Computed values

At the HSE12 level, SiGe3S4Se4 (P1) (remark: doubtful: it includes the strain energy of another functional's geometry) shows a formation energy referenced to the P21/c phases of SiSSe and GeSSe of -0.235 meV atom⁻¹.